Simulation summary

magnesium monoxide [#225], Ni-on-Mg substitution, charge +1, spin 1/2, about D4h symmetry, nucleus: Mg with 6 O at 2.08 to 2.11 Å, 4.23 Å from the atom with the most spin, mean of 2 alike
functional: r2SCAN on HSE06 geometries
quadrupole coupling eQVzz/h of ²⁵Mg: 0.28 MHz
net spin on the atom (in its Voronoi cell): 0.006 electrons

4H-SiC [P63mc], Mg on Si's site next to interstitial O, 4H polytype, charge +1, spin 1/2, on the quasi-cubic site of Si, about C1 symmetry, nucleus: Mg with 1 O at 1.99 Å and 4 C at 2.02 to 2.46 Å, part of the defect, 2.1 Å from the atom with the most spin
functional: PBEsol on HSE06 geometries
quadrupole coupling eQVzz/h of ²⁵Mg: -15.1 MHz
net spin on the atom (in its Voronoi cell): 0.047 electrons